DFT results

Q: What does HSE06 on r2SCAN+rVV10 geometries give for a cell of 16 SrO formula units in the NaCl structure with 2 Ba substituting for Sr (one quasi-random cell, stress-free) (remark: not checked against measurements)?
A: The total energy minus that of 0.875 rock-salt SrO + 0.125 rock-salt BaO is 26.1 meV per formula unit.